PET-OMat-S (machine-learned potential) predicts that MgCdHgCuO$_4$ [Cm] has a mean atomic volume of 14.1 Å³ per atom.